DFT results

* alpha-Al2O3 (R-3c), interstitial H, net spin 0 μB at charge +1 and 1 μB at charge 0: HISS (remark: one charge is never the lowest (negative U); such values missed their lab check) vertical optical transition energy for electron ionization at q = 0 7.29 eV, vertical emission energy for recombination of a valence band hole with the defect in charge state 0 2.16 eV
* clean (0001) facet of Ru, HfCl4 adsorbed on a full inhibitor layer of ethanol (bound by EtOH → C2H5O* + ½ H2; 5.7 per nm²), less one molecule per cell,, in-plane cell area 1.57 nm², pressure of the gas 10 Pa: transition-state theory on optB88-vdW//r2SCAN+rVV10 (remark: not checked against measurements; the inhibitors move aside, over an unknown barrier; with estimated vibrations) lg θeq for molecular adsorption at 250 °C, with no reactions considered 0.0
* Ruddlesden-Popper Sr3Hf2O7, (001) film at 0% biaxial strain, space group Cmc21: LDA (remark: not checked against measurements) calculated VBM–CBM gap 4.2 eV
* reaction of aqueous OH⁻ with Si(SiH3)3-Cl (a cluster model of Si after halogen etching) that breaks the Si-Cl bond, 3 extra explicit H2O, [etchant] = 1 M, direct route, no adduct: DLPNO-CCSD(T)/CBS//B3LYP-D4 plus ωB97M-V/SMD solvation (remark: this method missed its lab check) ΔGRC relative to isolated reactants (T = 25 °C) 49.0 kJ/mol, relative Gibbs energy of the post-reaction complex (25 °C, separated reactants as zero) -70.9 kJ/mol